Q: What does HSE06 (partly with r²SCAN force constants) + T-matrix and Boltzmann transport give for H on C's site in 4H-SiC in P63mc (4H polytype, quasi-cubic (k) C site, charge +1, H relaxed off the site, no free-carrier scattering, averaged over directions) (remark: the same calculation in r2SCAN missed its lab check on dopants that give free carriers; the defect's scattering is probably a little low; rough, as it's largely extrapolated to long waves; from a small supercell, whose images affect the defect strongly; rough, as an atom is too loosely held to be harmonic)?
A: The κ_lat(300 K) at a defect concentration of 1×10²¹ cm⁻³ is 38.7 W/(m K).